Computed values

compound; symmetry; theory; volume [Å³ per atom]
tantalum nickel sulfide (Ta2NiS5); Cmcm; revTPSS; 22.7